First-principles data

Compound; Space group; Case; observed; Functional; Remark; Result
KClO4; Pnma; -; formation enthalpy = -0.74753 eV/atom (298 K); r²SCAN; -; E_f -0.71 eV atom⁻¹
Sc₂N; I4₁/amd; -; -; r²SCAN; -; "hyperbolic bandwidth 0.00 eV; C* (CIE L*C*h) 1; L* 64; CIELAB a* 1; CIE 1976 colour parameter b* 0.0; minimum ħω_p over polarizations 2.22 eV"
Er3Pt; Pnma; -; -; Meep, on r2SCAN; -; "wire grid polarizer contrast ratio at 365 nm 18.6 dB; wire-grid polarizer transmittance at 365 nm 63 %"
Fe₅Al₆; Immm; (100) face; -; r2SCAN+rVV10; -; WF 4.53 eV
Li₂SiO₃; Cmc2₁; -; -; TASK; -; TASK-calculated energy separation between the lowest direct gap and the fundamental gap 0.29 eV
Cu₂SiSe₂S; Cmc2₁; -; -; r²SCAN; -; LTC in the direction of easiest heat flow at room temperature from the phonon Boltzmann equation at the r2SCAN level 4.71 W/m·K
MnCo₃Si₄; R3; -; -; r²SCAN; -; "largest atomic magnetic moment 0.61 μ_B; spontaneous magnetization 0.27 T; Fermi-level spin polarization magnitude 41 %; energy change from FM to the most stable non-FM ordering 26 meV per magnetic atom"
NiCu₂Zn; P4/mmm; -; -; PBEsol, Reuss's bound at 300 K; -; PBEsol Reuss bulk modulus KR at room temperature 160.6 GPa
Ni₃₄Re₃O₄₀; I4/mmm; element: Re; -; PBEsol+U+V (U and V by linear response); -; largest atomic magnetic moment from PBEsol+U+V 1.69 μ_B
PbSnTeO₆; P3̄1c; -; -; r²SCAN; -; LTC in the direction of easiest heat flow at room temperature from the phonon Boltzmann equation at the r2SCAN level 4.76 W/m·K
NiVTe₂; P3̄m1; -; -; r²SCAN; the magnetic order is undecided; net magnetic moment μ 0.00 μ_B/atom
RbYTe₂; P6₃/mmc; -; -; derived from AMSET without the carriers' screening of phonons (r2SCAN's bands fitted to HSE06's, with spin-orbit coupling), and from the phonons' Boltzmann equation (r2SCAN+rVV10); -; figure of merit zT at 900 K and optimal electron doping, with κl scaled from its 300 K value 0.8